{"compound": "Br substituting for one Si atom at a depth of 3.8 Å in Co/Si-terminated CoSi2(110)", "method": "RPBE on rescaled rev-vdW-DF2 geometries", "remark": "the same calculation in rev-vdW-DF2 missed its lab check on pure metals", "substitution energy (Br taken from gaseous HBr minus ½ H2, Si returned to solid Si) [eV]": 3.75}
{"compound": "(111) surface of CdF2", "system": "reaction Cd(NMe2)* + F* + HNMe2(g) → Cd(NMe2)2* + HF(g) at a top Cd atom (originally bonded to 7 F), 1.50 nm² cell", "method": "r²SCAN+rVV10", "remark": "not checked against measurements; a state may be metastable", "reaction energy of the ligand's uptake [eV]": 1.14}